DFT results

We ran PBEsol on the barium titanium tin oxide Ba₂TiSnO₆ [P4/mmm] (-0.75% biaxial strain in the (001) plane) and found that its volume is 13 Å³ per atom. We ran PET-OMat-S (machine-learned potential) on H₂PbRu₂As₂O₁₀ [C2/m] (remark: not the ground state) and found that its volume is 12 Å³ per atom.